Computed values

formula & case & functional & remark & result \\
\hline
interstitial N at the coincidence interface of B20 CoSi(001) with O-terminated α-quartz SiO2(0001) & one solute per 1.54 nm² of interface, lattice-matched at 8:7 surface cells with a 0° twist, mismatch strain of 2.9% and 1.8% taken up by SiO2 & PBEsol & not checked against measurements; an idealized interface, with no sites tried inside the SiO2; the partner has distorted; the host has moments that may be an artifact; the interface was relaxed in a higher electronic state & segregation energy from an interstitial site in bulk CoSi (negative if bound) (most stable site) -3.51 eV \\
interstitial N at the coincidence interface of B20 CoSi(001) with TiN(001) & ground-state interstitial site, one solute per 0.77 nm² of interface, 4:9 surface-cell match, rotation angle 0°, TiN under -2.4% and -2.4% in-plane strain & r2SCAN & not checked against measurements; an idealized interface, with no sites tried inside the TiN; the host has moments that may be an artifact; the interface was relaxed in a higher electronic state & segregation energy from an interstitial site in bulk CoSi (negative if bound) -3.18 eV \\
interstitial O at the coincidence interface of B20 CoSi(001) with two sheets of graphene & 1 solute per 0.77 nm², 4:15 surface-cell coincidence, twist 15°, graphene strain 0.8% and -3% & rev-vdW-DF2 & not checked against measurements; an idealized interface, with no sites tried inside the graphene; the interface was relaxed in a higher electronic state & segregation energy from an interstitial site in bulk CoSi (negative if bound) (most stable site) -3.44 eV \\
interstitial O at the coincidence interface of B20 CoSi(001) with Ta-terminated WC-type TaN(0001) & one solute per 1.54 nm² of interface, lattice-matched at 8:21 surface cells with a 0° twist, mismatch strain of -0.5% and -1.5% taken up by TaN & r2SCAN & not checked against measurements; an idealized interface, with no sites tried inside the TaN; may not be fully relaxed; the host has moments that may be an artifact; the interface was relaxed in a higher electronic state & segregation energy from an interstitial site in bulk CoSi (negative if bound) (most stable site) -3.69 eV \\
interstitial O at the coincidence interface of B20 CoSi(001) with bcc Ta(110) & one solute atom per 1.15 nm², matched at 6:15 surface cells, rotated by 1°, Ta strained by 2.7% and -3.2% & RPBE & not checked against measurements; an idealized interface, with no sites tried inside the Ta; the interface was relaxed in a higher electronic state & segregation energy from an interstitial site in bulk CoSi (negative if bound) (most stable site) -4.81 eV \\
interstitial N at the coincidence interface of B20 CoSi(001) with Ti(0001) & most favorable interstitial site, one solute per 1.15 nm² of interface, 6:15 coincidence of surface cells, twist angle 0°, in-plane strains of 3.4% and -0.5% in Ti & r2SCAN & not checked against measurements; an idealized interface, with no sites tried inside the Ti; the partner has distorted; the host has moments that may be an artifact; the interface was relaxed in a higher electronic state & segregation energy from an interstitial site in bulk CoSi (negative if bound) -5.69 eV \\
interstitial N at the coincidence interface of B20 CoSi(001) with Ru(0001) & most favorable interstitial site, one solute per 0.96 nm² of interface, 5:15 coincidence of surface cells, twist angle 11.6°, in-plane strains of 2.5% and -1.4% in Ru & r2SCAN & not checked against measurements; an idealized interface, with no sites tried inside the Ru; the host has moments that may be an artifact; the interface was relaxed in a higher electronic state & segregation energy from an interstitial site in bulk CoSi (negative if bound) -2.02 eV \\